Al6 Be8 Ge1 Mg3 N16 Si1 (space group P3m1, trigonal) by HSE06 with spin-orbit coupling where it matters, over all directions -> conduction-band effective mass 0.62 m_e
ilmenite-type ZnGeO3 by HSE06 with spin-orbit coupling where it matters, over all directions -> conduction-band effective mass 0.27 m_e